polar orthorhombic (Pca21) Hf0.25Zr0.75O2 with Gd on 6.25% of the cation sites and compensating vacancies on 1.56% of the O sites, stress-free, one quasi-random Zr23Hf7Gd2O63 cell by DFT-LDA (remark: not checked against measurements) → arithmetic mean of the Voigt and Reuss bulk moduli 219 GPa, Hill-averaged shear modulus 102 GPa
polar orthorhombic Hf₀.₅Zr₀.₅O₂ (space group Pca2_1) with 3.12% of the cations replaced by Al and 3.12% by P, zero pressure, one Hf₁₅Zr₁₅AlPO₆₄ SQS by r²SCAN (remark: not checked against measurements; uncertain, as one strain is very soft) → arithmetic mean of the Voigt and Reuss bulk moduli 180 GPa, Hill-averaged shear modulus 86 GPa
polar orthorhombic ZrO₂ (space group Pca2_1) with 6.25% of the cations replaced by Ba and 12.5% by Nb, zero pressure, one Zr₂₆Nb₄Ba₂O₆₄ SQS by r²SCAN (remark: not checked against measurements) → arithmetic mean of the Voigt and Reuss bulk moduli 152 GPa, Hill-averaged shear modulus 86 GPa
tetragonal (P42/nmc) ZrO₂:Pr with Pr at a cation-site fraction of 18.8% and compensating V_O at an O-site fraction of 4.69%, zero pressure, one Zr₂₆Pr₆O₆₁ SQS by r2SCAN+rVV10 (remark: not checked against measurements; the tetragonal cell is distorted, and is tetragonal only on average; nearer to cubic than to tetragonal) → arithmetic mean of the Voigt and Reuss bulk moduli 191 GPa, Hill-averaged shear modulus 79 GPa
polar orthorhombic ZrO₂ (space group Pca2_1) with 6.25% of the cations replaced by Mg and 6.25% by W, zero pressure, one Zr₂₈Mg₂W₂O₆₄ SQS by DFT-LDA (remark: not checked against measurements) → arithmetic mean of the Voigt and Reuss bulk moduli 209 GPa, Hill-averaged shear modulus 102 GPa
polar orthorhombic (Pca21) Hf0.5Zr0.5O2 with Gd on 6.25% of the cation sites, Ge on 3.12% of the cation sites and compensating vacancies on 1.56% of the O sites, stress-free, one quasi-random Zr15Hf14Gd2GeO63 cell by r2SCAN+rVV10 (remark: not checked against measurements) → arithmetic mean of the Voigt and Reuss bulk moduli 202 GPa, Hill-averaged shear modulus 94 GPa
polar orthorhombic (Pca21) Hf0.5Zr0.5O2 with Zn on 6.25% of the cation sites and W on 6.25% of the cation sites, stress-free, one quasi-random Hf14Zr14Zn2W2O64 cell by r2SCAN+rVV10 (remark: not checked against measurements) → arithmetic mean of the Voigt and Reuss bulk moduli 200 GPa, Hill-averaged shear modulus 103 GPa
tetragonal P42/nmc Hf₀.₅Zr₀.₅O₂ co-doped with Ta on 12.5% of cation sites and N on 6.25% of anion sites, zero pressure, one Hf₁₄Zr₁₄Ta₄O₆₀N₄ SQS by r2SCAN+rVV10 (remark: not checked against measurements; the tetragonal cell is distorted, and is tetragonal only on average; the atoms moved further after the cell was relaxed, which leaves some stress) → arithmetic mean of the Voigt and Reuss bulk moduli 191 GPa, Hill-averaged shear modulus 57 GPa
Ti-alloyed polar Pca2₁ Hf₀.₂₅Zr₀.₇₅O₂ with Ti on 6.25% of cation sites, zero pressure, one Zr₂₃Hf₇Ti₂O₆₄ SQS by r2SCAN+rVV10 (remark: not checked against measurements) → arithmetic mean of the Voigt and Reuss bulk moduli 192 GPa, Hill-averaged shear modulus 107 GPa
polar orthorhombic (Pca21) HfO2 with Ca on 3.12% of the cation sites and Ta on 6.25% of the cation sites, stress-free, one quasi-random Hf29Ta2CaO64 cell by r²SCAN (remark: not checked against measurements) → arithmetic mean of the Voigt and Reuss bulk moduli 215 GPa, Hill-averaged shear modulus 115 GPa
polar orthorhombic HfO₂ (space group Pca2_1) with 3.12% of the cations replaced by La and 3.12% by P, zero pressure, one Hf₃₀LaPO₆₄ SQS by r2SCAN+rVV10 (remark: not checked against measurements) → arithmetic mean of the Voigt and Reuss bulk moduli 208 GPa, Hill-averaged shear modulus 104 GPa
Y/P co-doped tetragonal HfO₂ (P42/nmc) with 6.25% Y and 6.25% P on the cation sites, zero pressure, one Hf₂₈Y₂P₂O₆₄ SQS by r2SCAN+rVV10 (remark: not checked against measurements; the tetragonal cell is distorted, and is tetragonal only on average) → arithmetic mean of the Voigt and Reuss bulk moduli 212 GPa, Hill-averaged shear modulus 59 GPa
Ba/Mo co-doped tetragonal ZrO₂ (P42/nmc) with 3.12% Ba and 3.12% Mo on the cation sites, zero pressure, one Zr₃₀BaMoO₆₄ SQS by r2SCAN+rVV10 (remark: not checked against measurements) → arithmetic mean of the Voigt and Reuss bulk moduli 179 GPa, Hill-averaged shear modulus 59 GPa
polar orthorhombic Hf₀.₅Zr₀.₅O₂ (space group Pca2_1) with 6.25% of the cations replaced by Sr and 12.5% by Nb, zero pressure, one Hf₁₃Zr₁₃Nb₄Sr₂O₆₄ SQS by r2SCAN+rVV10 (remark: not checked against measurements) → arithmetic mean of the Voigt and Reuss bulk moduli 197 GPa, Hill-averaged shear modulus 97 GPa
polar orthorhombic (Pca21) ZrO2 with V on 3.12% of the cation sites and N on 1.56% of the anion sites, stress-free, one quasi-random Zr31VO63N cell by r2SCAN+rVV10 (remark: not checked against measurements) → arithmetic mean of the Voigt and Reuss bulk moduli 199 GPa, Hill-averaged shear modulus 104 GPa
polar orthorhombic (Pca21) Hf0.5Zr0.5O2 with Ho on 12.5% of the cation sites and compensating vacancies on 3.12% of the O sites, stress-free, one quasi-random Hf14Zr14Ho4O62 cell by HSE (remark: not checked against measurements) → arithmetic mean of the Voigt and Reuss bulk moduli 200 GPa, Hill-averaged shear modulus 90 GPa
polar orthorhombic ZrO₂ (space group Pca2_1) with 6.25% of the cations replaced by Y and 3.12% by Mo, zero pressure, one Zr₂₉Y₂MoO₆₄ SQS by r²SCAN (remark: not checked against measurements) → arithmetic mean of the Voigt and Reuss bulk moduli 174 GPa, Hill-averaged shear modulus 98 GPa
m-phase ZrO₂ (P21/c) containing yttrium at 6.25% and tungsten at 3.12% of all cations, zero pressure, one Zr₂₉Y₂WO₆₄ SQS by r2SCAN+rVV10 (remark: not checked against measurements) → arithmetic mean of the Voigt and Reuss bulk moduli 159 GPa, Hill-averaged shear modulus 90 GPa
polar orthorhombic ZrO₂ (space group Pca2_1) with 9.38% of the cations replaced by La and 9.38% by V, zero pressure, one Zr₂₆La₃V₃O₆₄ SQS by r2SCAN+rVV10 (remark: not checked against measurements; the polar phase is strongly distorted; uncertain, as one strain is very soft) → arithmetic mean of the Voigt and Reuss bulk moduli 143 GPa, Hill-averaged shear modulus 62 GPa
cation–anion codoped Pca2₁ HfO₂ (Al on 6.25% of cation sites, H on 3.12% of anion sites), zero pressure, one Hf₃₀Al₂O₆₂H₂ SQS by GGA-PBEsol (remark: not checked against measurements) → arithmetic mean of the Voigt and Reuss bulk moduli 204 GPa, Hill-averaged shear modulus 103 GPa
polar orthorhombic HfO₂ (space group Pca2_1) with 3.12% of the cations replaced by Ba and 3.12% by W, zero pressure, one Hf₃₀BaWO₆₄ SQS by HSE (remark: not checked against measurements) → arithmetic mean of the Voigt and Reuss bulk moduli 176 GPa, Hill-averaged shear modulus 102 GPa
polar orthorhombic HfO₂ (space group Pca2_1) with 6.25% of the cations replaced by Sr and 6.25% by W, zero pressure, one Hf₂₈Sr₂W₂O₆₄ SQS by r²SCAN (remark: not checked against measurements) → arithmetic mean of the Voigt and Reuss bulk moduli 187 GPa, Hill-averaged shear modulus 101 GPa
m-phase HfO₂ (P21/c) containing scandium at 3.12% and vanadium at 3.12% of all cations, zero pressure, one Hf₃₀ScVO₆₄ SQS by r2SCAN+rVV10 (remark: not checked against measurements) → arithmetic mean of the Voigt and Reuss bulk moduli 175 GPa, Hill-averaged shear modulus 96 GPa
t-ZrO₂ (P42/nmc) co-doped on the anion sublattice with 1.56% N and 1.56% Cl, Zr₃₂O₆₂NCl periodic cell, no epitaxial constraint, relaxed lattice by r2SCAN+rVV10 (remark: not checked against measurements; the tetragonal cell is distorted, and is tetragonal only on average) → arithmetic mean of the Voigt and Reuss bulk moduli 171 GPa, Hill-averaged shear modulus 57 GPa